* half-Heusler ZrPdPb (space group F4̄3m, No. 216): DFT-r2SCAN max. thickness-shear k² 0.0 %, largest thin-film transverse piezoelectric coefficient e31,f 0.04 C m⁻², (e31,f²/ε)_max 0.0 GPa
* ZrIrSb (space group F4̄3m, No. 216): DFT-r2SCAN max. thickness-shear k² 0.4 %, largest thin-film transverse piezoelectric coefficient e31,f 0.29 C m⁻², (e31,f²/ε)_max 0.4 GPa